First-principles data

1. diffusive transport of oxygen along the Al(111)/TiN(111) coincidence interface (TiN terminated by Ti), lattices matched 13:12 by surface cells, in-plane rotation 16.1°, TiN lattice strained to fit by -1.7% and -1.7%: r2SCAN (remark: this method missed its lab check; an idealized interface) migration barrier of the interstitial O (along [-101]) 1.08 eV, migration barrier of the interstitial O (along [1-21]) 1.08 eV
2. oxygen diffusion in bulk face-centered cubic gold: PBEsol (remark: the same calculation in r2SCAN missed its lab check) migration barrier of the interstitial O 0.60 eV
3. O diffusion along the Σ17 (530)[001] symmetric tilt grain boundary in bcc Mo: RPBE (remark: the same calculation in r2SCAN missed its lab check) migration barrier of the interstitial O (along [001]) 0.97 eV, migration barrier of the interstitial O (along [3-50]) 1.19 eV
4. O diffusion along the coincidence interface of Cu(001) with TiN(001), lattices matched 13:9 by surface cells, in-plane rotation 33.7°, TiN lattice strained to fit by 1.5% and 1.5%: RPBE (remark: the same calculation in r2SCAN missed its lab check; an idealized interface) migration barrier of the interstitial O (along [110]) 0.90 eV, migration barrier of the interstitial O (along [-110]) 0.90 eV
5. O diffusion along the coincidence interface of Ru(0001) with Ta-terminated WC-type TaN(0001), matched at 16:13 surface cells, rotated by 13.9°, TaN strained by 2.2% and 2.2%: PBEsol (remark: the same calculation in r2SCAN missed its lab check; an idealized interface) migration barrier of the interstitial O (along [2-1-10]) 1.97 eV, migration barrier of the interstitial O (along [01-10]) 1.97 eV